First-principles data

DFT-PBEsol gives Hf3Ir3Co3AlIn2 (space group Imm2) a mixing energy relative to HfIrCoAl and HfIrCoIn in the F4̄3m structure of -1.477 meV atom⁻¹, an isotropic Poisson ratio (VRH) of 0.329, a speed of sound (longitudinal, polycrystalline) of 4.627 km/s, a polycrystalline shear wave velocity of 2.336 km/s and an elastic Debye temperature θD of 313.4 K.